| formula | space group | system | theory | density of states N(E) averaged over approximately E_F ± 0.2 eV [states/eV per atom] |
|---|---|---|---|---|
| ordered Hf0.8Ti0.2N(110) slab | I4/m | 10.0 Å film | r2SCAN+D3(BJ) | 0.395 |
| Al4CuTi2(11-20) slab | R3m | 5.6 Å film | r2SCAN meta-GGA | 0.785 |